Computed values

Formula	Case	Method	Remark	Reaction energy from the separated reactants to the adsorbed products [eV]
amorphous HfO2 with 6.7 OH per nm²	reaction MoOCl4 → MoOCl4* (in which the surface's O-H bond parts), 1.19 nm² cell	rev-vdW-DF2//r2SCAN+rVV10	not checked against measurements; one patch of a glass that a learned potential made; other bonds change too	-1.95